DFT results

Calculations on subsurface interstitial H under the Si/Ti-terminated C54-TiSi2(131) surface (axes a < b < c, 1.4 H atoms/nm², most stable site 2.15 to 4.3 Å deep) with r2SCAN+rVV10 on rescaled rev-vdW-DF2 geometries (remark: the same calculation in rev-vdW-DF2 missed its lab check on pure metals) yield a dissociative absorption energy of gaseous H2 per H atom (negative for exothermic uptake) of 0.43 eV and an energy relative to adsorbed H of 0.73 eV.
With RPBE on rescaled rev-vdW-DF2 geometries, we obtain for interstitial F in the subsurface of Sc-terminated ScSi(010) (a, b, c with c < a < b, 1.7 atoms of F per nm², most favourable site in the first 2.15 Å under the surface) (remark: the same calculation in rev-vdW-DF2 missed its lab check on pure metals; run without spin, though it may be magnetic; metastable, as a structure with a displaced host atom lies lower) a ΔE_abs(F) vs. HF(g) − ½ H2(g) (< 0 exothermic) of 1.53 eV and an energy relative to adsorbed F of 3.59 eV.
Calculations on subsurface F interstitial in W(100) (F areal density 1.2 nm⁻², energetically preferred site between 2.15 and 4.3 Å deep) with r2SCAN+rVV10 on rescaled rev-vdW-DF2 geometries (remark: the same calculation in rev-vdW-DF2 missed its lab check on pure metals) yield a ΔE_abs(F) vs. HF(g) − ½ H2(g) (< 0 exothermic) of 5.55 eV and an energy relative to adsorbed F of 7.45 eV.
With rev-vdW-DF2, we obtain for interstitial Si in the subsurface of Al-terminated Al3Ti(110) (Si areal density 1.4 nm⁻², energetically preferred site between 2.15 and 5 Å deep) (remark: this method missed its lab check on pure metals; metastable, as a structure with a displaced host atom lies over 1 eV lower) an absorption energy (Si taken from solid Si, negative if exothermic) of 1.38 eV.